Computed values

Formula & System & Method & Remark & Log10 of the forward rate constant in s⁻¹ (200 °C) & Log10 of the forward rate constant in s⁻¹ (300 °C) & Log10 of the forward rate constant in s⁻¹ (400 °C) \\
\hline
reaction Rh(hfac)(CO)* → Rh(hfac)* + CO* on Rh(100) & hfac: hexafluoroacetylacetonate & harmonic transition-state theory on optB88-vdW//rev-vdW-DF2 & the same calculation in rev-vdW-DF2 missed its lab check on barriers & 8.1 & 8.9 & 9.5 \\